Task: estimate the DFT-PBEsol result for Sc$_{2}$MoN$_{4}$ (#70).
Answer: ΔE$_{f}$ -1.2 eV per atom

Q: What does DFT-PBEsol give for Rb$_{2}$PtO$_{2}$ (#71)?
A: The ΔE$_{f}$ is -1.0 eV per atom.

Q: What does r²SCAN+rVV10 give for InGa$_{3}$As$_{3}$N (#6)?
A: The ΔE$_{f}$ is -0.3 eV per atom.

Task: estimate the DFT-HSE06 result for ordered YAl$_{0.5}$Ga$_{0.5}$O$_{2}$S (#107).
Answer: ΔE$_{f}$ -2.7 eV per atom

Q: What does DFT-r2SCAN give for WAg$_{2}$Cu (#123)?
A: The ΔE$_{f}$ is 0.5 eV per atom.

Task: estimate the RPA@r²SCAN result for Ca$_{2}$SeS$_{2}$ (#12).
Answer: ΔE$_{f}$ -1.8 eV per atom

Task: estimate the DFT-r2SCAN result for CuAgSO$_{4}$ (#82).
Answer: ΔE$_{f}$ -1.0 eV per atom

Q: What does DFT-HSE06 give for RhPt2Al4 (R-3m)?
A: The ΔE$_{f}$ is -1.2 eV per atom.